DFT results

crystal  symmetry  lab value  functional  formation energy per atom [eV per atom]
Ti3Tc2Si3C  P63/mcm  -  r2SCAN  -0.78
Be(OH)F  P212121, orthorhombic  -  r2SCAN+rVV10  -2.48
1T-TiS2  -  formation enthalpy -407.1 kJ/mol, or -1.406 eV/atom (hexagonal, 298 K)  vdW-DF3-opt2  -1.40
CsGaTe2  I4/mcm, tetragonal  -  r2SCAN+rVV10  -0.86
CdZnGe2O6  R3, rhombohedral  -  r2SCAN  -1.68
LiMgTcSi  P4/nmm, tetragonal  -  r2SCAN  -0.18
RbBi  Pmma, orthorhombic  -  vdW-DF-cx  -0.34
PtAuSn2  P-3m1  -  r2SCAN  -0.36
NaLi3SiO4  P42/m, tetragonal  -  r2SCAN  -2.50
BaPd2Sb2  I4/mmm  -  r2SCAN  -0.86
RaBaNb2O7  Cmc21, orthorhombic  -  r2SCAN  -3.13
Sr2PdH6  Fmmm, orthorhombic  -  r2SCAN  -0.53
Cd7Te6I2  P-4m2, tetragonal  -  r2SCAN+rVV10  -0.55
Ti3Si  P63/mmc, hexagonal  -  r2SCAN  -0.48
Zr2CoCuSn2  P3m1  -  r2SCAN  -0.46
ScCoAl5  P4/mmm  -  PBEsol  -0.49